Computed values

[r2SCAN meta-GGA] Ba3Y2O6 in I4/mmm, (101) surface, 8.5 Å film: E_vac − E_VBM = 4.21 eV
[DFT (PBEsol)] PbCdSnS3 in P3m1, (11-20) surface, 4.0 Å film: E_vac − E_VBM = 5.08 eV
[r2SCAN+rVV10] RbNa2Bi(0 1 0) surface in Pmmn, No. 59, film 10.8 angstroms in thickness: E_vac − E_VBM = 2.83 eV
[DFT-LDA] CaPS3 in R-3, No. 148, 2D form, 3L: E_vac − E_VBM = 7.01 eV
[DFT (PBEsol)] BeCdSn2As4(1 0 0) surface in I-4, No. 82, film 5.8 angstroms in thickness: E_vac − E_VBM = 4.80 eV
[r2SCAN meta-GGA] RbK2NbO4(1 0 0) surface in I-42m, No. 121, film 14.8 angstroms in thickness: E_vac − E_VBM = 5.28 eV
[HSE06 hybrid DFT] La5PAs4(0 1 0) surface in Immm, No. 71, film 9.1 angstroms in thickness (remark: doubtful: this k-mesh is coarse for a metal): E_vac − E_VBM = 3.88 eV
[DFT (PBEsol)] Sr2BiI, film, in (11-20) orientation,, ~10 Å thick, indexed on the ordered crystal's axes, outermost Bi replaced by As: E_vac − E_VBM = 3.46 eV